r2SCAN+rVV10 run on α-AlF3(01-12) at its fivefold site, reaction Al(CF3COO)2* + F* + CF3COOH(g) → Al(CF3COO)3* + HF(g) at a top Al atom (originally bonded to 5 F), 1.92 nm² cell (remark: not checked against measurements; a state may be metastable) finished: reaction energy of ligand uptake = 0.94 eV